Calculated properties

Within r2SCAN+rVV10, an unsupported (100) nanosheet comprising 8 cationic layers of antipolar Pbca-ZrO2 (Miller indices referred to a 10.1 × 5.3 × 5.1 Å cell, clean surface) (remark: not checked against measurements) is found to have a surface stress f along the 5.08 Å cell axis (f > 0 for tension) of -2.30 N/m, a surface stress in the in-plane direction orthogonal to the 5.08 Å edge of the surface cell (positive values tensile) of 0.74 N/m and a surface shear stress magnitude along the 5.08 Å cell vector of 0.01 N/m.